At the GGA-PBEsol level, Sr2HgO2Cl2 (C2/m, monoclinic) (under biaxial strain of +1% in the (001) plane) shows a calculated energy gap of 3.39 eV.